* Co2GeSi (P2_1), -1.6% biaxial strain in the (100) plane: PBE strain energy 6.279 meV/atom, average in-plane normal stress (+ tensile, − compressive) -5.336 GPa
* PdCo3 (R-3m), -0.75% biaxial strain in the (0001) plane: PET-OMat-S (machine-learned potential) strain energy 1.818 meV/atom, average in-plane normal stress (+ tensile, − compressive) -3.247 GPa
* orthorhombic NiGe (Pnma), +1.6% biaxial strain in the (010) plane: PBE (remark: doubtful) strain energy 3.369 meV/atom
* In6GaAlN8 (P3m1), +3% biaxial strain in the (0001) plane: LDA (remark: doubtful) strain energy 21.79 meV/atom